First-principles data

Ru<sub>2</sub>IrCuAl<sub>4</sub> intermetallic in P4/mmm, #123, neutral antisite iridium on the ruthenium sublattice (IrRu) (site 1 of 2), relative to the pure elements, supercell of 32 atoms; HSE06 (remark: doubtful: it includes the strain energy of another functional's geometry); defect formation energy -0.8 eV
Sc<sub>5</sub>RhAu<sub>4</sub> intermetallic in P4/mmm, #123, neutral gold vacancy defect (VAu) (14-fold site), relative to the pure elements, supercell of 40 atoms; r2SCAN; defect formation energy 2.0 eV
Ag<sub>7</sub>Sn intermetallic in Fm-3m, #225, neutral antisite tin on the silver sublattice (SnAg) (next to 10 Ag and 2 Sn), Sn-rich limit, 32-atom supercell; PBEsol; defect formation energy 0.3 eV
ordered In<sub>0.375</sub>Ga<sub>0.625</sub>P in Cm, #8, neutral antisite phosphorus on the gallium sublattice (PGa) (site 2 of 5), relative to the pure elements, supercell of 48 atoms; r2SCAN; defect formation energy 3.0 eV
ordered CdS<sub>0.875</sub>Se<sub>0.125</sub> in Pmm2, #25, neutral sulfur vacancy defect (VS) (site 1 of 5), relative to the pure elements, supercell of 32 atoms; PBEsol; defect formation energy 3.0 eV
CuLaCaSSe<sub>2</sub> in Cmcm, #63, neutral copper vacancy defect (VCu), relative to the pure elements, supercell of 36 atoms; LDA (remark: doubtful: it includes the strain energy of another functional's geometry); defect formation energy 1.1 eV
Mo<sub>2</sub>W<sub>2</sub>STe<sub>7</sub> in P3m1, #156, neutral tellurium vacancy defect (VTe) (site 5 of 7), relative to the pure elements, supercell of 36 atoms; HSE06 (remark: doubtful: it includes the strain energy of another functional's geometry); defect formation energy 1.8 eV
Ca<sub>2</sub>NiSn<sub>2</sub> intermetallic in C2/m, #12, neutral nickel vacancy defect (VNi), relative to the pure elements, supercell of 30 atoms; PET-OMat-S (machine-learned potential); defect formation energy 0.9 eV
MnPt<sub>2</sub>Cu<sub>5</sub> intermetallic in Pbam, #55, neutral antisite platinum on the manganese sublattice (PtMn), relative to the pure elements, supercell of 32 atoms; HSE06 (remark: doubtful: it includes the strain energy of another functional's geometry); defect formation energy 0.8 eV
tin platinum selenide (SnPtSe<sub>4</sub>) in P-3m1, #164, neutral tin vacancy defect (VSn), relative to the pure elements, supercell of 24 atoms; r²SCAN+rVV10 (remark: doubtful: it includes the strain energy of another functional's geometry); defect formation energy 3.6 eV
W<sub>3</sub>TaSSe<sub>7</sub> in Pm, #6, neutral selenium interstitial (Se<sub>i</sub>), relative to the pure elements, supercell of 24 atoms; HSE06 (remark: doubtful: it includes the strain energy of another functional's geometry); defect formation energy 3.0 eV
SrCaSiO<sub>4</sub> (calcium strontium orthosilicate) in P2<sub>1</sub>/m, #11, neutral lithium interstitial (Li<sub>i</sub>), relative to the pure elements, supercell of 28 atoms; MACE-MPA-0+D3(BJ) (machine-learned potential); defect formation energy -1.2 eV
MgCu<sub>8</sub>In<sub>3</sub> intermetallic in P3m1, #156, neutral copper vacancy defect (VCu) (site 1 of 4), relative to the pure elements, supercell of 36 atoms; HSE06 (remark: doubtful: it includes the strain energy of another functional's geometry); defect formation energy 0.9 eV
Cu<sub>2</sub>YSb<sub>2</sub>S<sub>2</sub>O<sub>4</sub> in I4/mmm, #139, neutral antimony vacancy defect (VSb), relative to the pure elements, supercell of 44 atoms; LDA (remark: doubtful: it includes the strain energy of another functional's geometry); defect formation energy 4.2 eV
MoRu4Al3 in P4/mmm, neutral Al vacancy (site 2 of 3), 32-atom cell, from the pure elements; r²SCAN+D3(BJ); defect formation energy 4.8 eV
strontium palladium tin antimonide (Sr<sub>2</sub>Pd<sub>4</sub>SnSb<sub>3</sub>) in P-4m2, #115, neutral antimony vacancy defect (VSb) (4-fold site), relative to the pure elements, supercell of 30 atoms; r²SCAN+SOC (remark: doubtful: it includes the strain energy of another functional's geometry); defect formation energy 1.7 eV